[DFT-r2SCAN] Fe2SiO4 [Fddd], (111) surface: surface formation energy = 0.32 J/m²